{"compound": "Hf3Se2Te4", "space_group": "P-3m1", "method": "HSEsol+SOC", "DOS within ~0.2 eV of EF [states/eV per atom]": 0.189}
{"compound": "Ta4Ti3", "space_group": "P6/mmm", "method": "HSE", "DOS within ~0.2 eV of EF [states/eV per atom]": 0.962}
{"compound": "CoPt2Al5", "space_group": "I4/mmm", "method": "GGA-PBEsol", "DOS within ~0.2 eV of EF [states/eV per atom]": 0.376}
{"compound": "SrCa4Ag5", "space_group": "P4/mmm", "system": "+1% biaxial strain in the (001) plane", "method": "HSE", "DOS within ~0.2 eV of EF [states/eV per atom]": 0.609}
{"compound": "BiTaSe4", "space_group": "C2/m", "method": "MS0", "DOS within ~0.2 eV of EF [states/eV per atom]": 0.141}
{"compound": "Ti2S3", "space_group": "R-3", "system": "+1.5% uniaxial strain along [11-20]", "method": "r²SCAN+D3(BJ)-ATM", "DOS within ~0.2 eV of EF [states/eV per atom]": 0.582, "energy relative to the unstrained structure [meV per atom]": 1.800, "applied uniaxial stress (σ > 0 for tension) [GPa]": 2.117}
{"compound": "Y2PN2", "space_group": "I4/mmm", "method": "PBEsol+SOC", "DOS within ~0.2 eV of EF [states/eV per atom]": 0.430}
{"compound": "ScCr2Ge2", "space_group": "I4/mmm", "system": "biaxial ε∥ = -0.5%, (001) plane", "method": "GGA-PBEsol", "DOS within ~0.2 eV of EF [states/eV per atom]": 0.505, "maximum spin magnetic moment on a single atom [Bohr magnetons]": 1.845, "energy relative to the unstrained structure [meV per atom]": 0.496, "average in-plane normal stress (+ tensile, − compressive) [GPa]": -0.940}
{"compound": "NbV5", "space_group": "P-3m1", "method": "HSE", "DOS within ~0.2 eV of EF [states/eV per atom]": 1.063}
{"compound": "TiNbMo3Al3", "space_group": "Pmm2", "system": "shear strain of +1.5% between the [100] and [001] directions", "method": "r²SCAN", "DOS within ~0.2 eV of EF [states/eV per atom]": 0.622, "energy relative to the unstrained structure [meV per atom]": 1.452, "shear stress τ [GPa]": 1.965}
{"compound": "RhIn", "space_group": "C2/m", "method": "GGA-PBEsol", "DOS within ~0.2 eV of EF [states/eV per atom]": 0.568, "mean carrier speed at the Fermi energy [10⁵ m/s]": 4.798}
{"compound": "Hf2Ti4NiSb", "space_group": "Pm", "method": "r²SCAN", "DOS within ~0.2 eV of EF [states/eV per atom]": 0.899}
{"compound": "Nb7Mo", "space_group": "P4/mmm", "method": "vdW-DF-C09", "DOS within ~0.2 eV of EF [states/eV per atom]": 1.281}
{"compound": "Hf2PtNiSi4", "space_group": "Pm", "system": "biaxially strained by +1.5% in the (001) plane, cell otherwise fixed", "method": "revTPSS", "DOS within ~0.2 eV of EF [states/eV per atom]": 0.295}
{"compound": "Sc4Au3Zn", "space_group": "P4/mmm", "method": "BEEF-vdW", "DOS within ~0.2 eV of EF [states/eV per atom]": 0.812, "VRH shear modulus G [GPa]": 37.90, "E_Hill [GPa]": 99.50, "elastic constant C11 [GPa]": 120.1, "elastic constant C12 [GPa]": 72.79, "elastic constant C13 [GPa]": 71.95}
{"compound": "KRuO3", "space_group": "R-3", "system": "biaxial ε∥ = +4.5%, (0001) plane", "method": "optB86b-vdW", "remark": "doubtful: the average over energy may be far from the value at the Fermi level itself, and can even change the other way", "DOS within ~0.2 eV of EF [states/eV per atom]": 0.557}
{"compound": "L12 FePd3", "method": "GGA-PBEsol", "DOS within ~0.2 eV of EF [states/eV per atom]": 0.888, "near-EF spin polarization [%]": -51.55, "maximum spin magnetic moment on a single atom [Bohr magnetons]": 3.324, "lab value": "ordered moment 2.7 μB (Cu3Au type, for Fe)"}
{"compound": "CoNi2Al", "space_group": "P4/mmm", "system": "cell parameters taken from CoNi2Ga", "method": "HSE", "DOS within ~0.2 eV of EF [states/eV per atom]": 0.315, "near-EF spin polarization [%]": -23.28, "maximum spin magnetic moment on a single atom [Bohr magnetons]": 1.865}
{"compound": "In", "space_group": "Im-3m", "method": "optB88-vdW", "DOS within ~0.2 eV of EF [states/eV per atom]": 0.476, "mean carrier speed at the Fermi energy [10⁵ m/s]": 13.85, "elastic constant C11 [GPa]": 33.30, "elastic constant C12 [GPa]": 33.04, "elastic constant C44 [GPa]": 8.55}
{"compound": "Rh4Ru", "space_group": "R-3m", "system": "cell parameters taken from Rh4Ni", "method": "BEEF-vdW", "DOS within ~0.2 eV of EF [states/eV per atom]": 1.136}
{"compound": "Ta4CuAgGa2", "space_group": "Pm", "method": "HSE", "DOS within ~0.2 eV of EF [states/eV per atom]": 0.323}
{"compound": "La2Mo2C3", "space_group": "C2/m", "method": "GGA-PBEsol", "DOS within ~0.2 eV of EF [states/eV per atom]": 0.419}
{"compound": "Sc5Sb", "space_group": "Cmmm", "system": "P = 0.5 GPa", "method": "SCAN+rVV10", "DOS within ~0.2 eV of EF [states/eV per atom]": 1.507}
{"compound": "CoWS2Se2", "space_group": "P-3m1", "method": "r²SCAN+rVV10", "DOS within ~0.2 eV of EF [states/eV per atom]": 0.679}
{"compound": "CrAu3", "space_group": "Pm-3m", "system": "biaxial ε∥ = -1%, (001) plane", "method": "LDA", "DOS within ~0.2 eV of EF [states/eV per atom]": 0.514, "mean carrier speed at the Fermi energy [10⁵ m/s]": 4.542, "near-EF spin polarization [%]": 4.17, "maximum spin magnetic moment on a single atom [Bohr magnetons]": 3.723, "K_MCA (> 0 for an easy axis) [MJ/m³]": 0.743, "μ_orb of the most magnetic element [Bohr magnetons]": -0.015}
{"compound": "Au2Pb", "space_group": "Fm-3m", "method": "HSE", "DOS within ~0.2 eV of EF [states/eV per atom]": 0.339, "mean carrier speed at the Fermi energy [10⁵ m/s]": 11.90}
{"compound": "Sc2Rh4ZnGe", "space_group": "R-3m", "method": "HSE", "DOS within ~0.2 eV of EF [states/eV per atom]": 0.107}
{"compound": "TaMn2Ga", "space_group": "P4/mmm", "method": "r²SCAN", "remark": "doubtful: the run may have ended in a false, metastable or unconverged electronic or spin state", "DOS within ~0.2 eV of EF [states/eV per atom]": 0.673, "mean carrier speed at the Fermi energy [10⁵ m/s]": 2.877, "near-EF spin polarization [%]": -17.97, "maximum spin magnetic moment on a single atom [Bohr magnetons]": 2.195}
{"compound": "HfRuGe", "space_group": "P-6m2", "method": "HSE", "DOS within ~0.2 eV of EF [states/eV per atom]": 0.445, "mean carrier speed at the Fermi energy [10⁵ m/s]": 5.848, "VRH shear modulus G [GPa]": 54.34, "E_Hill [GPa]": 149.0, "elastic constant C11 [GPa]": 311.4, "elastic constant C12 [GPa]": 251.0}
{"compound": "ZrHf2SiC4", "space_group": "R3m", "system": "cell parameters taken from ZrNb2SiC4", "method": "GGA-PBEsol", "DOS within ~0.2 eV of EF [states/eV per atom]": 0.172}
{"compound": "Ti2TaCu6", "space_group": "P6/mmm", "method": "SCAN+rVV10", "DOS within ~0.2 eV of EF [states/eV per atom]": 0.437}
{"compound": "MnCoP", "space_group": "P-62m", "system": "cell parameters taken from MnRhP", "method": "HSE12s", "DOS within ~0.2 eV of EF [states/eV per atom]": 0.526, "near-EF spin polarization [%]": -45.07, "maximum spin magnetic moment on a single atom [Bohr magnetons]": 4.465}